Simulation summary

According to DFT-HSE06, defect chalcopyrite zinc aluminum telluride has a computed energy gap of 2.53 eV.
According to DFT-HSE06, cubic boron antimonide has a computed energy gap of 1.23 eV.
According to DFT-HSE06, Cs₃Li₂CuTe₃ [Cmme] has a computed energy gap of 2.33 eV.
At the DFT-HSE06 level, LiSr₂Mg₂ScN₄ [P2₁/m] shows a computed energy gap of 3.12 eV.
According to DFT-r2SCAN, Co3GeSi2 [P21] has a computed energy gap of 0.00 eV.
According to r²SCAN+rVV10, Cs₂PtTe₂S [C2/m] has a computed energy gap of 0.56 eV.
According to DFT-r2SCAN, La₃Cu₅ [Pnma] has a computed energy gap of 0.00 eV.
According to DFT-HSE06, LiAl₆Sb₆Br [Pmn2₁] has a computed energy gap of 1.77 eV.